## clean Si(111)-(2×2) adatom–rest-atom surface, Cl atom (bonded to Si of the surface) of reacted ZrCl4 (split into Cl3Zr (on Si) and Cl (on Si)), surface coverage 0.65 nm⁻²
r2SCAN+rVV10 results
remark: the real surface's full reconstruction is left out; other products may be lower
bond length between adsorbate Cl and surface Si: 2.09 Å
z − z(top heavy atom of the adsorbate-free surface): 0.9 Å